Computed values

| compound | functional | remark | result |
|---|---|---|---|
| Fm-3m Au(110) on Ia-3d Y3Al5O12(110) | r²SCAN+rVV10 with HSE06 band edges | this method failed a lab check: a barrier's change between two metals on one substrate | electron barrier 3.33 eV; hole barrier 2.91 eV |
| I4/mmm diplatinum silicide (100)/P3̄m1 CaMg₂Sb₂(0001) interface, coincidence cell 2 | r²SCAN+rVV10 with HSE06 band edges | this method failed a lab check: a barrier's change between two metals on one substrate | electron barrier 0.703 eV; hole barrier 0.472 eV |
| Fm3̄m copper(111)/R3̄m RbLaO₂(0001) interface | r²SCAN+rVV10 with HSE06 band edges | this method failed a lab check: a barrier's change between two metals on one substrate | electron barrier 4.05 eV; hole barrier 0.692 eV |
| Fm3̄m copper(111)/Pnma dicalcium germanide (100) interface, coincidence cell 2 | r²SCAN+rVV10 with HSE06 band edges | this method failed a lab check: a barrier's change between two metals on one substrate | electron barrier 0.269 eV; hole barrier 0.426 eV |
| P6₃/mmc zirconium(0001)/P6₃/mmc tungsten disulfide (0001) interface | r²SCAN+rVV10 with HSE06 band edges | this method failed a lab check: a barrier's change between two metals on one substrate | electron barrier 0.657 eV; hole barrier 0.847 eV |
| P6₃/mmc thulium(0001)/P3₁21 tellurium(101̄0) interface | r²SCAN+rVV10 with HSE06 band edges | this method failed a lab check: a barrier's change between two metals on one substrate; 4f levels left out | electron barrier 0.304 eV; hole barrier 0.108 eV |
| Fm3̄m aluminum(110)/C2/c CaGa₄O₇(110) interface | r²SCAN+rVV10 with HSE06 band edges | this method failed a lab check: a barrier's change between two metals on one substrate | electron barrier 0.258 eV; hole barrier 4.23 eV |
| P6₃/mmc Ti₂AlN(0001)/P6₃/m silicon nitride (101̄0) interface | r²SCAN+rVV10 with HSE06 band edges | this method failed a lab check: a barrier's change between two metals on one substrate | electron barrier 3.10 eV; hole barrier 2.69 eV |
| Fm3̄m cobalt disilicide (110)/I4̄2m NiSi₃P₄(102) interface | r²SCAN+rVV10 with HSE06 band edges | this method failed a lab check: a barrier's change between two metals on one substrate | electron barrier 0.439 eV; hole barrier 0.473 eV |
| P-3m1 SiTe2(01-11) on Pna21 CdP2(100) | r²SCAN+rVV10 with HSE06 band edges | this method failed a lab check: a barrier's change between two metals on one substrate | electron barrier 1.75 eV; hole barrier 0.369 eV |
| silver(111) contact to ML titanium trisulfide | r²SCAN+rVV10 with HSE06 band edges | this method failed a lab check: a barrier's change between two contacts, against spectra | electron barrier 0.175 eV; hole barrier 0.940 eV |
| Fm3̄m silver(111)/R3̄ MgPSe₃(0001) interface | r²SCAN+rVV10 with HSE06 band edges | this method failed a lab check: a barrier's change between two metals on one substrate | electron barrier 0.419 eV; hole barrier 2.58 eV |
| copper(111)/barium tungstate (001) | r²SCAN+rVV10 with HSE06 band edges | - | electron barrier 2.09 eV |
| Pm3̄m thorium monotelluride (111)/P6₃/mmc tungsten diselenide (0001) interface | r²SCAN+rVV10 with HSE06 band edges | this method failed a lab check: a barrier's change between two metals on one substrate | electron barrier 0.367 eV; hole barrier 1.05 eV |
| Fm3̄m titanium nitride (100)/I4/mmm Ba₂ZrS₄(001) interface | r²SCAN+rVV10 with HSE06 band edges | this method failed a lab check: a barrier's change between two metals on one substrate | electron barrier -0.224 eV; hole barrier 1.59 eV |
| Im3̄m niobium(100)/P4₂/mnm tin dioxide (110) interface, coincidence cell 2 | r²SCAN+rVV10 with HSE06 band edges | this method failed a lab check: a barrier's change between two metals on one substrate | electron barrier -0.360 eV; hole barrier 3.21 eV |
| Im-3m Mo(110) on F-43m CdSe(110), fit 3 | r²SCAN+rVV10 with HSE06 band edges | this method failed a lab check: a barrier's change between two metals on one substrate | electron barrier -0.365 eV; hole barrier 1.76 eV |
| copper/InGaAs₂(001) | r²SCAN with HSE06 band edges | this method failed a lab check: a barrier's change between two contacts on one III–V crystal; this method failed a lab check: a barrier's change between two nitrides or other such compounds on Si or Ge | electron barrier 0.0638 eV; hole barrier 0.455 eV |
| copper(111) contact to ML gallium selenide | r²SCAN+rVV10 with HSE06 band edges | this method failed a lab check: a barrier's change between two contacts, against spectra | electron barrier 0.687 eV; hole barrier 2.30 eV |
| Cmcm zirconium monosilicide (001)/R3̄m cesium oxide (0001) interface | r²SCAN+rVV10 with HSE06 band edges | this method failed a lab check: a barrier's change between two metals on one substrate | electron barrier 1.70 eV; hole barrier 0.562 eV |
| thallium(0001) contact to ML tin monosulfide | r²SCAN+rVV10 with HSE06 band edges | this method failed a lab check: a barrier's change between two contacts, against spectra | electron barrier 0.635 eV; hole barrier 1.50 eV |
| molybdenum(110)/barium oxide (001) | r²SCAN+rVV10 with HSE06 band edges | - | electron barrier 0.591 eV |
| Fm3̄m scandium arsenide (100)/F4̄3m gallium phosphide (100) interface | r²SCAN+rVV10 with HSE06 band edges | this method failed a lab check: a barrier's change between two metals on one substrate | electron barrier 1.77 eV; hole barrier 0.445 eV |
| Pm-3m ThTe(100) on P63/mmc MoSe2(0001) | r²SCAN+rVV10 with HSE06 band edges | this method failed a lab check: a barrier's change between two metals on one substrate | electron barrier 0.677 eV; hole barrier 0.725 eV |